Calculated properties

- InGaO3 (R-3, rhombohedral): PBE computed energy gap 1.70 eV; vs experimental value: InGaO3 (β-Ga2O3 type, C2/m): band gap 3.3 eV (approximate)
- ordered W0.75Mo0.25O3 (P4mm, tetragonal), 4 GPa: PBE0@PBE computed energy gap 2.61 eV